PBEsol ΔSCF on r2SCAN+rVV10 geometries run on amorphous HfO2 with a surface fluorine density of 6.7 nm⁻², C atom (in C2H3O2; bonded to 2 O and C) of reacted acetic acid (split into C2H3O2 (on Hf) and H (on O)), adsorbed at a surface density of 0.84 × 10¹⁴ per cm² (remark: its lab check passed, but had no case like this; one small patch, and a learned potential made the glass; the surface is metastable, as it has a lower form; other products may be lower; less sure, as electrons probably drifted into a level that the hole pulls down) finished: core-level C 1s binding energy (from the vacuum level of the adsorbate-free surface, calibrated to one measured line) = 294.56 eV
HSE06 ΔSCF on r2SCAN+rVV10 geometries run on hydroxylated α-cristobalite SiO2(101) (single silanols, 4.9 OH/nm²), C atom (in a molecule with no bond to the surface; bonded to 2 O and C) of intact adsorbed acetic acid, adsorbed at a surface density of 0.61 × 10¹⁴ per cm² (remark: its lab check passed, but had no case like this; less sure, as electrons probably drifted into a level that the hole pulls down) finished: core-level C 1s binding energy (from the vacuum level of the adsorbate-free surface, calibrated to one measured line) = 295.58 eV
r2SCAN ΔSCF on r2SCAN+rVV10 geometries run on Mo(110) with half a monolayer of O adsorbed at three-fold hollows in a (2×1) pattern, C atom (bonded to H and 2 N) of intact adsorbed imidazole, adsorbed at a surface density of 0.89 × 10¹⁴ per cm² (remark: its lab check passed, but had no case like this; at best metastable, as a reacted form is lower) finished: core-level C 1s binding energy (from the Fermi level, calibrated to one measured line) = 286.28 eV
PBEsol ΔSCF on r2SCAN+rVV10 geometries run on bare α-Al2O3(0001), C atom (bonded to 3 H and N; C-N 1.45 Å) of intact adsorbed ZrCp(NMe2)3, coverage 0.73 per nm² (remark: its lab check passed, but had no case like this; partly dissociated, with a bond stretched by over 18%; at best metastable, as a reacted form is lower) finished: core-level C 1s binding energy (from the vacuum level of the adsorbate-free surface, calibrated to one measured line) = 290.99 eV
r2SCAN ΔSCF on r2SCAN+rVV10 geometries run on bare Si(100), with buckled dimers (p(2×2)), C atom (bonded to O and Co; one of 2 alike) of intact adsorbed Co(CO)3(NO), coverage 0.85 per nm² (remark: its lab check passed, but had no case like this; less sure, as electrons probably drifted into a level that the hole pulls down) finished: core-level C 1s binding energy (from the vacuum level of the adsorbate-free surface, calibrated to one measured line) = 291.60 eV
PBEsol ΔSCF on r2SCAN+rVV10 geometries run on bare (-111) surface of monoclinic ZrO2, C atom (in C2H3O2; bonded to 3 H and C) of reacted acetic acid (split into C2H3O2 (on Zr) and H (on O)), adsorbed at a surface density of 0.75 × 10¹⁴ per cm² (remark: its lab check passed, but had no case like this; other products may be lower) finished: core-level C 1s binding energy (from the vacuum level of the adsorbate-free surface, calibrated to one measured line) = 290.67 eV
PBEsol ΔSCF on r2SCAN+rVV10 geometries run on bare Ru(0001), C atom (in C4H10AlO; bonded to H, O and 2 C) of reacted AlMe2(OiPr) (split into C4H10AlO (on Ru) and CH3 (on Ru)), coverage 0.99 per nm² (remark: its lab check passed, but had no case like this; other products may be lower) finished: core-level C 1s binding energy (from the Fermi level, calibrated to one measured line) = 285.93 eV
r2SCAN ΔSCF on r2SCAN+rVV10 geometries run on amorphous Si3N4 slab terminated by NH2 (4.3 nm⁻²) and NH (4.3 nm⁻²), C atom (bonded to 3 H and C) of intact adsorbed butanal, adsorbed at a surface density of 0.86 × 10¹⁴ per cm² (remark: its lab check passed, but had no case like this; one small patch, and a learned potential made the glass; the surface is metastable, as it has a lower form; at best metastable, as a reacted form is lower) finished: core-level C 1s binding energy (from the vacuum level of the adsorbate-free surface, calibrated to one measured line) = 289.69 eV
r2SCAN ΔSCF on r2SCAN+rVV10 geometries run on clean (111) surface of iridium, C atom (bonded to O and Mo; one of 3 alike) of intact adsorbed Mo(CO)6, adsorbed at a surface density of 0.98 × 10¹⁴ per cm² (remark: its lab check passed, but had no case like this; at best metastable, as a reacted form is lower) finished: core-level C 1s binding energy (from the Fermi level, calibrated to one measured line) = 285.64 eV
r2SCAN ΔSCF on r2SCAN+rVV10 geometries run on gaseous (tert-butylimido)tris(dimethylamido)tantalum (Ta(NtBu)(NMe2)3), C atom (bonded to 3 H and N; one of 6 alike), isolated molecular species (remark: its lab check passed, but lacked some of these elements) finished: core-level C 1s binding energy (from the vacuum level, calibrated to one measured line) = 290.80 eV, core-level C 1s binding-energy shift (relative to C bonded to 4 H in gaseous CH4) = -0.04 eV, initial-state part of the C 1s shift (relative to C bonded to 4 H in gaseous CH4) = 0.90 eV, final-state (screening) part of the C 1s shift (relative to C bonded to 4 H in gaseous CH4) = -0.94 eV
RPBE ΔSCF on r2SCAN+rVV10 geometries run on clean (100) surface of TiN, C atom (bonded to H and 2 C, and to Ti of the surface; one of 2 alike) of intact adsorbed thiophene, adsorbed at a surface density of 0.86 × 10¹⁴ per cm² (remark: its lab check passed, but had no case like this) finished: core-level C 1s binding energy (from the Fermi level, calibrated to one measured line) = 284.51 eV
HSE06 ΔSCF on r2SCAN+rVV10 geometries run on clean, dimerized Si0.5Ge0.5(100) with p(2x2) dimer buckling, C atom (bonded to 3 H and C) of intact adsorbed acetic acid, adsorbed at a surface density of 0.82 × 10¹⁴ per cm² (remark: one random arrangement of the alloy; less sure, as electrons probably drifted into a level that the hole pulls down) finished: core-level C 1s binding energy (from the vacuum level of the adsorbate-free surface, calibrated to one measured line) = 291.42 eV